PtNi3CuAl3 in P4mm, no. 99, point defect Pd_Pt, 1 in 4 | r²SCAN+rVV10 | mean density of states in a window of roughly ±0.4 eV centred on EF 0.408 states/eV per atom
Zr13Re2Te12 in I4, no. 79, middle pair | r²SCAN+D3(BJ)-ATM+SOC (remark: doubtful: it includes the strain energy of another functional's geometry) | energy of the pair relative to the two isolated defects -0.045 eV
Fe2CoPd3 in P4/mmm, no. 123 | v2-sregTM | net magnetic moment μ 1.5 Bohr magnetons per atom
HfSn4Se10 in P-3m1, no. 164, point defect S_Se (site 2 of 5), 10% S | LDA | calculated largest gap near EF 0.357 eV | calculated HOMO-LUMO energy gap ΔEHL 0.357 eV
AuPd2InSn2 in P-3m1, no. 164, (10-10) surface, 15.9 Å film | PBEsol (remark: doubtful: the cells may differ in a second way, such as a distortion that only some of them made, so their differences needn't come from the stated change) | WF 4.6 eV
CaNi2Ga in P63/mmc, no. 194 | LDA (remark: doubtful: it includes the strain energy of another functional's geometry) | ΔHf -0.4 eV per atom
rock-salt neptunium monosulfide, (001) surface, 10.8 Å film | PBEsol+SOC | E_surf 1.2 J m⁻²
Cs2HgSnTe4 in I-42m, no. 121, (100) surface, 9.0 Å film | HISS | valence band maximum below the vacuum level 5.9 eV
ZrTaC2, film, in (010) orientation,, about 9 Å thick, with Mo for the outermost Ta | PBEsol | WF 3.6 eV
Fe3Co2Pt in P-3m1, no. 164, (10-10) surface, 7.0 Å film | HSE06 | net magnetic moment μ 2.3 Bohr magnetons per atom
RbMnO2 in P-1, no. 2, point defect S_O (site 4 of 6), 1 in 12 | PBEsol (remark: not the ground state) | energy of substitution 2.1 eV
KSrBi in P4/nmm, no. 129 | PBEsol | C11 27.60 GPa | C12 2.75 GPa | C13 12.14 GPa | C33 26.30 GPa | C44 0.24 GPa
HfTiCo2Cu2Al2 in P-4m2, no. 115, neutral point defect Ti_Cu, 32-atom cell, from the pure elements | PBEsol | E_form 0.2 eV
ZrTi2SnSe8 in P2 | MS1 (remark: doubtful: it includes the strain energy of another functional's geometry) | ΔHf -1.0 eV per atom
Ni3Ge in I4/mmm, no. 139, (100) surface, 5.4 Å film | HISS | calculated VBM–CBM gap 0.0 eV
GaAl4P2As3 in R3m, no. 160, neutral point defect As_Ga, 70-atom cell | r2SCAN | mean outward NN displacement Δr around the defect 0.143 Å | largest displacement of a host atom 0.202 Å
SrPdSb in P63/mmc, no. 194, neutral point defect B_i, 24-atom cell | r2SCAN (remark: doubtful) | mean density of states in a window of roughly ±0.4 eV centred on EF 0.304 states/eV per atom
Li2CaI4 in C2/m, no. 12, (010) surface, 11.4 Å film | HSE06 | calculated minimum direct band gap 4.367 eV
Rb4Cu3AuO8 in Cm, no. 8 | HSE06 | mixing energy relative to RbCuO2 and RbAuO2 in the Cmcm structure 4.657 meV per atom
Ba2CdBi2 in Cmc21, no. 36 | r²SCAN+rVV10 | ΔHf -0.9 eV per atom
ordered Mg0.75Zn0.25O in C2/m, no. 12 | DD-r²SCANH | calculated largest gap near EF 5.933 eV | calculated HOMO-LUMO energy gap ΔEHL 5.933 eV
SrZn2InGa in Imm2, (010) surface, 8.7 Å film | HSE06 | mean density of states in a window of roughly ±0.2 eV centred on EF 0.377 states/eV per atom
In5GaN6 in P2, no. 3, point defect Sn_In (site 2 of 3), 1 in 10 | HSE06 | calculated largest gap near EF 0.448 eV | calculated HOMO-LUMO energy gap ΔEHL 0.000 eV
Ba2Pt5Ga4 in Fmmm, neutral Pt vacancy (site 2 of 3), 33-atom cell, from the pure elements | HSE06 (remark: doubtful: it includes the strain energy of another functional's geometry) | E_form 1.8 eV
MgCd2S3, film, in (10-10) orientation,, about 10 Å thick ({211} on the underlying cubic axes), with Hg for the outermost Cd | HSE06 | calculated minimum direct band gap 1.293 eV
BaBiO3 (barium bismuthate) in P-1, no. 2 | r²SCAN+rVV10 (remark: doubtful: it includes the strain energy of another functional's geometry) | ΔHf -2.1 eV per atom
V4SbSe8 in F-43m, no. 216 | PBEsol | C44 20.25 GPa | maximum site-projected spin moment 0.853 μ_B | ν_VRH 0.351 | speed of sound (longitudinal, polycrystalline) 3.852 km s⁻¹ | vt (polycrystal) 1.845 km s⁻¹ | Debye temperature from elastic constants 225.6 K
Sc2IrCo in Fm-3m, no. 225, neutral point defect Co_Ir, 32-atom cell, from the pure elements | AM05 (remark: doubtful: it includes the strain energy of another functional's geometry) | E_form 1.5 eV
RuNi4Al5 in P4/m, no. 83, neutral point defect Vac_Al (8-fold site), 30-atom cell, from the pure elements | AM05 (remark: doubtful: it includes the strain energy of another functional's geometry) | E_form 2.9 eV
NaLiTe in P-62m, no. 189 | AK13 | mean electronic dielectric constant ε∞ 4.075 | direction-averaged n(0) 2.019
LiSnBr3 in R3c, Ge substituting for Sn, 1 in 8 | GW (G0W0 from r²SCAN) | calculated largest gap near EF 4.700 eV | calculated HOMO-LUMO energy gap ΔEHL 4.700 eV
Ca3Pt7Al2 in C2/m, no. 12 | r2SCAN | mean density of states in a window of roughly ±0.4 eV centred on EF 0.408 states/eV per atom